DFT results

Task: estimate the PET-OMat-S (machine-learned potential) result for the (100) surface plane of PtNi3Al4 [I4/mmm] (8.2 Å thick layer).
Answer: surface energy γ 1.39 J m⁻²